Compound; Symmetry; Theory; Remark; Volume [Å3/atom]
Ag2SeS; Cm, No. 8; HSE06; doubtful: it relaxed to a cell whose proportions differ from the given one's by over 8%; 22.0